Ge2SiC (P-4m2), -3% uniaxial strain along [001], other dimensions held
functional: DFT (r2SCAN)
nearest-neighbor distance averaged over all atoms: 2.128 angstrom
minimum first-shell coordination distance d_min of Si: 2.295 angstrom
maximum first-shell Si–neighbour separation r_max: 2.295 angstrom

Ta3Nb (Fm-3m)
functional: DFT-PBEsol
mean atomic volume: 17.6 Å^3/atom